DFT results

Crystal, Symmetry, System, Functional, N(E) within ~0.2 eV of E_F [states/eV per atom]
Hf2Ru6C, Fm-3m, "(111) surface, 18.3 Å film", HSE06, 0.656